| Crystal | Method | Active surface doping concentration [10¹⁹ cm⁻³] |
|---|---|---|
| 40 nm of silicon doped with phosphorus to 1×10²¹ cm⁻³ over a background boron concentration of 1×10¹⁸ cm⁻³ following a 0.0012 s anneal at 1120 °C | r²SCAN solubility by mass action in a pair-diffusion simulation | 23.0 |
| annealed (800 °C, 2.8 s) Ge stack of 31 nm with Ga at 3.2×10²⁰ per cm³ atop a substrate with P at 1×10¹⁷ per cm³ | r²SCAN solubilities by mass action, with pair-diffusion equations | 31.9 |